Q: What does MACE-MPA-0 (machine-learned potential) give for N substituting for Se in 2H-TaSe2 in P63/mmc (1 in 16) (remark: doubtful: it includes the strain energy of another functional's geometry)?
A: The substitutional energy is 0.62 eV.

Task: estimate the hybrid DFT (HSE06) result for Hg replacing Al in monoclinic Ag₅Al₂Au₅ in C2/m (1 in 6).
Answer: substitutional energy 0.67 eV

Q: What does DFT (r2SCAN) give for Cd replacing In in rhombohedral Al₂GaInO₆ in R3̄ (1 in 4)?
A: The lattice constant a is 5.088 Å, the c is 14.12 Å, the average nearest-neighbor distance at the 6-coordinate dopant site is 2.209 Å and the volume change per atom is 0.486 %.

Q: What does DFT (PBEsol) give for a neutral Rh-on-Ga antisite in Rh3PtGa2 in P2/m (24-atom cell, from the pure elements)?
A: The defect formation energy is 1.95 eV.

Q: What does DFT (r2SCAN) give for a neutral Sc vacancy in Sc2ZrGaN in P4/mmm (30-atom cell, from the pure elements)?
A: The defect formation energy is 1.70 eV.

Q: What does DFT (r2SCAN) give for Sc replacing Hf (14-fold site) in trigonal BGe₂Hf₆ in P31m (1 in 18)?
A: The density of electronic states g(E) within roughly 0.4 eV on either side of the Fermi level is 0.650 states/eV per atom.

Q: What does DFT (PBEsol) give for rhombohedral BeHg₃S₃Te in R3m?
A: The calculated density is 7.203 g/cc, the avg. NN distance rNN is 2.296 Å, the lattice constant a is 8.064 Å, the c is 10.25 Å, the mean nearest-neighbour distance of Te is 2.497 Å and the mean nearest-neighbour distance of S is 2.108 Å.

Task: estimate the SOGGA result for triclinic P₃Ru in P1̄.
Answer: computed electronic band gap 0.93 eV